First-principles data

Compound	Space group	System	measured	Method	Result
Sn$_{3}$TeSe$_{5}$	R3, #146	biaxial ε$_{∥}$ = +1.5%, (0001) plane	-	rVV10	wavenumber of the lowest-lying optical phonon at the Brillouin zone centre (negative if imaginary) 49.37 cm-1
ZnTiO3	P-1	-	ZnTiO3 (R-3): formation enthalpy = -309.1 kcal/mol (298 K)	optB88-vdW	formation energy -2.53 eV/atom